First-principles data

According to HSE06, ordered CdI1.5Cl1.5 [C2, #5] has an average electron effective mass of 1.06 mₑ.
According to SG4, YAg2Zn2 [I4/mmm, #139] (remark: without LO-TO splitting) has a highest optical phonon frequency at Γ of 240 cm⁻¹.
According to optB88-vdW, NbTiGe2 [P2/m, #10] has an enthalpy of formation of -0.3 eV atom⁻¹.
According to mBEEF, CMo2 [P-3m1, #164] ((10-10) plane strained biaxially by +0.75%) has a volume per atom of 12 Å³ per atom.
According to optPBE-vdW, Cu2MnZrSe4 [Fmm2] has a largest local magnetic moment (spin contribution) of 4.128 μB.
At the PBEsol level, Ba2RuInO6 [Fm-3m, #225] (remark: not the ground state) shows a ν_VRH of 0.276, a longitudinal acoustic velocity (polycrystalline average) of 6.068 km/s, a polycrystalline shear wave velocity of 3.375 km/s and an elastic-constant Debye temperature T_D of 468.2 K.
At the PBEsol level, RbSrSbCl6 [P312] (remark: without LO-TO splitting) shows a highest optical phonon frequency at Γ of 240 cm⁻¹.
According to SevenNet-0 (machine-learned potential), HfZrMoZn [P4mm, #99] has an enthalpy of formation of -0.2 eV atom⁻¹.
According to PET-MAD-S 1.6 (machine-learned potential), ordered Mg0.5Zn0.5O [P3m1, #156] (superlattice, 3/3 stacking) has an average lattice thermal conductivity at 300 K of 30.93 W/(m K), a κ_L perpendicular to c at 300 K of 38.19 W/(m K), a phonon thermal conductivity along the c-axis at 300 K of 16.39 W/(m K) and a directionally averaged lattice thermal conductivity at 300 K without isotope scattering of 33.65 W/(m K).
At the evGW0@r2SCAN level, Y2Ge2O7 (yttrium digermanate) [C2/m, #12] ((001) plane strained biaxially by -1%) shows a calculated minimum direct energy gap of 6.875 eV.
At the rev-vdW-DF2 level, CaYCdAg [F-43m, #216] shows a density of states within about 0.2 eV of the Fermi energy of 0.730 states/eV per atom and a Fermi velocity averaged over the Fermi surface of 4.608 10⁵ m/s.
At the PBEsol level, MoRu3Al2 [Cmmm, #65] shows an intrinsic resistivity at 300 K of 19 uOhm cm.
At the LDA level, RbNiAsF6 [P3, #143] (at the lattice parameters of RbNiSbF6) shows a magnetization M of 0.2 μ_B/atom.
According to evGW0@PBEsol, Ga2BiSbSe4Te2 [Cm, #8] (at the lattice parameters of In2BiSbSe4Te2) (remark: doubtful: the gap is so narrow that the bands may be crossed or inverted) has a calculated band gap of 0.1 eV.
According to r2SCAN+rVV10, TiMoSi [P-62m, #189] (remark: doubtful: the average over energy may be far from the value at the Fermi level itself, and can even change the other way) has a density of states within about 0.2 eV of the Fermi energy of 0.861 states/eV per atom.
At the PBEsol level, CoPdCu2N [P4/mmm, #123] (-4.5% biaxial (001) strain at constant perpendicular cell length) shows a magnetization M of 0.3 μ_B/atom.